Calculated properties

DFT-PBEsol gives an ultrathin sheet of tin(IV) sulfide (on the lattice of WS2) a work function of 5.3 eV.

WC predicts that PdTe2 (space group P-3m1) has an average DOS within approximately ±0.2 eV of the Fermi level of 0.495 states/eV per atom and a ⟨v_F⟩ of 6.752 10⁵ m/s.

PBE0@PBE predicts that cotunnite hafnium dioxide (space group Pnma, #62) (at 4.5 GPa) has a calculated min. direct gap of 5.825 eV. Experiment gives HfO2 (phase not stated) at ambient pressure a smallest direct gap of 5.9 eV.

HSE06@PBE gives SSb2Te2 (space group Cm, #8) (at 1.5 GPa) a calculated band gap of 0.3 eV.

DFT-PBE predicts that the Pt-Ni compound Pt5Ni3 (space group Cmm2, #35) (+2% biaxial strain in the (100) plane, other dimensions held) has an average DOS within approximately ±0.2 eV of the Fermi level of 1.633 states/eV per atom, a spin polarization near the Fermi level of -54.77 %, a max. atomic spin moment m_s of 0.897 μ_B, an elastic strain energy of 16.46 meV atom⁻¹ and an average in-plane stress (tensile positive) of 8.949 GPa.

DFT-PBEsol gives ordered In0.25Al0.75N (space group P3m1, #156) (at 8 GPa) a static ε_r of 9.

DFT-PBEsol predicts that AgB2H8Li (space group P3m1, #156) has an electron effective mass of 0.67 m0.

SevenNet-0 (machine-learned potential) predicts that Ni4GeSi3 (space group P21/m) (remark: without LO-TO splitting) has a highest Γ-point phonon frequency of 354 cm-1.

PET-OMat-S (machine-learned potential) gives NaCd13 (space group Fm-3c) a polycrystalline P-wave velocity of 2.536 km s⁻¹, a transverse wave speed c_T in a polycrystalline solid of 0.943 km s⁻¹ and a θ_D from elastic constants of 109.3 K.

DFT-PBE gives germanium (space group Ia-3, #206) a compression modulus of 58 GPa. In experiments on Ge (diamond, Fd-3m), the bulk modulus is 76 GPa.

DFT-r2SCAN predicts that CGe3 (space group P63mc, #186) has an average DOS within approximately ±0.2 eV of the Fermi level of 0.133 states/eV per atom.

DFT-PBE gives In2GaAlAs4 (space group Pm) (+1% biaxial strain in the (001) plane) a lattice constant a of 7.004 Å, a unit-cell edge length b of 4.250 Å, a c lattice constant of 7.223 Å, a crystallographic density D_x of 4.835 g cm⁻³, an average nearest-neighbor distance of 2.549 Å and a shortest Ga–neighbor distance in the first coordination shell of 2.521 Å.